formula  space group  case  experimental value  theory  remark  result
Ni7O10  P2/m  -  -  r2SCAN+U  -  volume 10.0 Å³/atom
ScAlTeO6  P42nm  gap: HSE06, wavelength: 589, thickness: 500  -  HSE06 (with r2SCAN's spin-orbit coupling added)  -  computed band gap with spin-orbit coupling 4.29 eV; computed excess of the least direct gap over the band gap with spin-orbit coupling 0.00 eV
Ba2SrMgTe2S3  P21/m  (100) surface plane  -  r2SCAN+rVV10  perhaps lowered by a distortion  surface energy 0.41 J/m2
Y2W3O12  C2/c  -  Y2W3O12 (Pbcn): formation enthalpy = -4740 kJ/mol  r2SCAN  -  energy of formation -2.87 eV/atom
YW2O6  Pmc21  -  -  r2SCAN, for the best-conducting or the mean polarisation  -  photon energy at which transitions between bands give an ε2 of 1 for the best-conducting or the mean polarisation 0.34 eV
Ni2Ga2Al  P-3m1  (11-20) surface plane, spin polarisation off  -  r2SCAN  -  work function 4.79 eV
Mg3Ti9O16  Pm  -  -  r2SCAN  -  volume 10.9 Å³/atom
GeMo4Se8  F-43m  (100) surface plane  -  r2SCAN+rVV10  -  work function 4.73 eV